Simulation summary

hexagonal ErAgGe (P-62m, hexagonal) by r²SCAN => bulk modulus 96 GPa